| crystal | symmetry | case | functional | remark | result |
|---|---|---|---|---|---|
| NiSrSi2O6 | No. 15 | - | r2SCAN+U | - | isochoric specific heat at 298 K 0.567 J/(g K) |
| CaMnGeO4 | Pnma | - | r2SCAN+U and HSE06 | - | highest polar longitudinal frequency 814 cm-1 |
| TiDyO3Cl | No. 12 | for T = 600 K | r²SCAN | - | lattice thermal conductivity 2.1 W/(m K); isotopically pure lattice thermal conductivity 2.2 W/(m K); lattice thermal conductivity in 100 nm grains 1.9 W/(m K); lattice thermal diffusivity 0.82 mm²/s; isochoric heat capacity 2.61 MJ/(m³ K); heat capacity weighted anharmonic linewidth percent of frequency 6.4 |
| V2BiYO8 | No. 119 | for T = 600 K | r²SCAN | - | frequency below which heat is carried in 100 nm grains (50%) 63 cm-1; frequency below which heat is carried in 100 nm grains (90%) 337 cm-1 |
| rhombohedral BaTiO3 | R3m | electrons | HSE06 + spin-orbit coupling | - | Seebeck coefficient at 300 K (doping 1e+18 per cm³) -643 μV/K; Seebeck coefficient at 300 K (doping 1e+19 per cm³) -446 μV/K; Seebeck coefficient at 300 K (doping 1e+20 per cm³) -254 μV/K; Seebeck coefficient at 300 K (doping 1e+21 per cm³) -103 μV/K |
| HfGe2F8 | C2/m | - | HSE | - | electronic permittivity 2.58; refractive index 1.61; birefringence 0.070; reflectance below the gap 0.054; electronic polarisability 13.6 Å³ per formula unit |
| Cu2B2SeS3 | No. 5 | for T = 600 K | r²SCAN | - | cubic forces at classical thermal displacements percent of harmonic 22; four phonon percent of heat carrying phonons scattering 12; tunnelling percent of conductivity 7 |
| LuSeO3Cl | No. 62 | - | r²SCAN | - | highest phonon frequency 908 cm-1; highest longitudinal phonon frequency at gamma 908 cm-1; mean phonon frequency 308 cm-1; Debye temperature of the mean phonon frequency 591 K; widest phonon gap 95 cm-1; zero point energy 57.3 meV/atom |
| TlRb5Cl6 | No. 12 | - | r2SCAN+rVV10 | - | mean on site force constant (Rb) 35 N/m; mean on site force constant (Tl) 25 N/m; mean on site force constant (Cl) 31 N/m |
| BiMg2BaSb | No. 156 | - | r2SCAN and r2SCAN+rVV10 | - | refractive indices for light polarised (across c) 3.094; refractive indices for light polarised (along c) 3.098 |
| PbPd2Tm2 | No. 127 | - | r²SCAN | - | superconducting gap without 4f moments 0.024 meV; London penetration depth without 4f moments 51 nm; coherence length without 4f moments 3700 nm; Sommerfeld coefficient with phonon enhancement 7.8 mJ/(K² mol of formula units); states of both spins at Fermi level 0.47 per eV per atom; plasma energy 4.6 eV |
| InCu2BS4 | No. 82 | holes | r2SCAN + spin-orbit coupling | - | Seebeck coefficient at 900 K (doping 1e+18 per cm³) 826 μV/K; Seebeck coefficient at 900 K (doping 1e+19 per cm³) 629 μV/K; Seebeck coefficient at 900 K (doping 1e+20 per cm³) 430 μV/K; Seebeck coefficient at 900 K (doping 1e+21 per cm³) 232 μV/K |
| SbSeS5 | P1 | - | r2SCAN+rVV10 and r2SCAN | signs depend on the cell's orientation | piezoelectric stress coefficient (e21) -0.08 C/m²; piezoelectric stress coefficient (e22) -0.13 C/m²; piezoelectric stress coefficient (e23) -0.14 C/m²; piezoelectric stress coefficient (e24) -0.09 C/m²; piezoelectric stress coefficient (e25) 0.05 C/m²; piezoelectric stress coefficient (e26) 0.03 C/m² |
| 1T-Gd2CCl2 | P-3m1 | - | r2SCAN+rVV10 | - | net moment 0.0 μB per atom |
| MoW3Se8 | No. 187 | electrons in the conduction band | r2SCAN + spin-orbit coupling | The undoped crystal's own electrons and holes change the coefficient by 10 μV/K or more up to 10¹⁸ per cm³ at 900 K, and the second set's often at heavier doping and lower temperature too. Those values hang on the gap, and on giving electrons and holes the same relaxation time. r2SCAN usually makes a gap too narrow. HSE06 gives these bands a gap of 1.31 eV | Seebeck coefficient at 600 K (doping 1e+18 per cm³) -672 μV/K; Seebeck coefficient at 600 K (doping 1e+19 per cm³) -474 μV/K; Seebeck coefficient at 600 K (doping 1e+20 per cm³) -279 μV/K; Seebeck coefficient at 600 K (doping 1e+21 per cm³) -107 μV/K |
| MgAg2GeTe4 | No. 121 | electrons in the conduction band | HSE06 + spin-orbit coupling | - | Seebeck coefficient at 900 K (doping 1e+18 per cm³) -312 μV/K; Seebeck coefficient at 900 K (doping 1e+19 per cm³) -354 μV/K; Seebeck coefficient at 900 K (doping 1e+20 per cm³) -198 μV/K; Seebeck coefficient at 900 K (doping 1e+21 per cm³) -81 μV/K |